Computed values

4H-silicon carbide (P63mc), substitutional Ga on the Si site neighboring substitutional O on the C site (Ga_Si–O_C), 4H polytype, charge 0, spin 1/2, on the hexagonal site of Si and the quasi-cubic site of C, about C1 symmetry, nucleus: Si with 4 C at 1.88 to 1.90 Å, 2.88 Å from the atom with the most spin by r²SCAN on HSE06 geometries -> atomic spin population (Voronoi partitioning) 0.035 electrons
diamond cubic silicon, Se at a substitutional site neighboring Se at a substitutional site (Se_Si–Se_Si), charge +1, spin 1/2, about D3d symmetry, nucleus: Si with 3 Si at 2.32 to 2.35 Å and 1 Se at 2.40 Å, with the most spin, mean of 6 alike by PBEsol on HSE06 geometries (remark: probably depends on the cell's size; sensitive to the k-mesh) -> atomic spin population (Voronoi partitioning) 0.046 electrons